We ran r2SCAN+rVV10 on the reaction [C2H5O]* + HfCl4 → Cl* + [C2H5O]HfCl3* at a full inhibitor layer of ethanol (bound by EtOH → C2H5O* + ½ H2; 5.7 per nm²), less one molecule per cell, on pristine Ru(0001) (simulation cell cross-section 1.57 nm²) (remark: an unconfirmed saddle) and found that its transition-state Bader charge of the reacting Ru atom is 0.16 e, its transition-state Bader charge of the reacting O atom is -1.21 e, its transition-state Bader charge of the reacting Hf atom is 2.46 e and its transition-state Bader charge of the reacting Cl atom is -0.55 e.